Calculated properties

NiSe [F-43m] by PET-OMat-S (machine-learned potential) → shear modulus (Hill average) 6.26 GPa, Young's modulus (Hill average) 18.34 GPa, elastic constant C11 90.41 GPa, elastic constant C12 83.82 GPa, elastic constant C44 9.60 GPa, Poisson's ratio (Hill average) 0.465
Ta2VC3 [P-6] by PET-OMat-S (machine-learned potential) → bulk modulus 247 GPa
YAlO3 [R-3c], -3.6% uniaxial strain along [0001] by PET-OMat-S (machine-learned potential) → energy relative to the unstrained cell 14.23 meV/atom, uniaxial stress, positive in tension -12.58 GPa
MnSe [R-3m], +1.5% biaxial strain in the (0001) plane by AM05+U → net moment 0.00 μB per atom
ZrAg3B2 [P6/mmm] by PET-OMat-S (machine-learned potential) → bulk modulus 140 GPa
rock salt BaSe [Fm-3m], at 1 GPa by AM05 → calculated band gap 1.89 eV [experimental value: BaSe (NaCl type, Fm-3m) at ambient pressure: band gap = 3.42 eV (single crystal, 2 K, indirect, X conduction band to Γ valence band)]
ordered AlP0.25As0.75 [Cm], on the lattice of Ga4PAs3 by LAK → hole mass (harmonic mean over directions) 0.361 m_e
Heusler MgNi2In [Fm-3m], +0.75% biaxial strain in the (001) plane by PBE → density of states at the Fermi level 0.601 states/eV per atom, mean Fermi velocity 5.844 10⁵ m/s, energy relative to the unstrained cell 0.291 meV/atom, mean in-plane stress, positive in tension 0.532 GPa
ordered In0.25Ga0.25Al0.5Sb [Pmm2] by LDA → bulk modulus 54 GPa
ordered In0.75Ga0.25Sb0.25As0.75 [Pmm2], +1% biaxial strain in the (001) plane by PBEsol → energy relative to the unstrained cell 1.260 meV/atom, mean in-plane stress, positive in tension 0.726 GPa
Al5InTe3Se3, nanosheet by r2SCAN → mean electron mass 0.36 electron masses
Pb7SeTe6 [C2/m], -0.8% biaxial strain in the (001) plane by PBEsol → volume 32.4 Å³ per atom